Simulation summary

Crystal; System; Method; Lanthanum 6s content of the orbital containing the added electron in the relaxed negative ion [%]; Lanthanum 5d content of the orbital containing the added electron in the relaxed negative ion [%]; Excess-electron orbital weight outside the occupied free-atom shells (relaxed anion) [%]; Excess-electron orbital RMS radius (optimised anion) [Å]
gaseous LaCl2(NHtBu); name: (tert-butylamido)dichlorolanthanum; ωB97M-V//ωB97X-D3(BJ); 41; 37; 20; 2.6